crystal & system & functional & remark & result \\
\hline
Ge dangling bond (backed by two Si and one Ge) with added OH near the interface of SiO2 on relaxed Si0.75Ge0.25(001) & Si$_{0.75}$Ge$_{0.25}$ side of interface 1, d = 0.9 Å & r²SCAN & one site in one model; one charge is only metastable; a lower structure may be missing; the passivant also bonds to other atoms; its rebonding leaves an atom further out short of a bond; the same calculation in HSE06 missed its lab check & E$_t$ − E$_v$ (+1/0), Si$_{0.75}$Ge$_{0.25}$ -0.61 eV \\
interstitial H near the interface of pseudomorphic Si on Si0.75Ge0.25(001) & d = 2.7 Å from interface 1 into Si$_{0.75}$Ge$_{0.25}$, q = +1: 2 Si neighbours, q = -1: 1 Si neighbours & r²SCAN & one site in one model; a metastable level in HSE06; the same calculation in HSE06 missed its lab check & E$_t$ − E$_v$ (+1/0), Si$_{0.75}$Ge$_{0.25}$ 0.43 eV; E$_t$ − E$_v$ (0/-1), Si$_{0.75}$Ge$_{0.25}$ 0.31 eV \\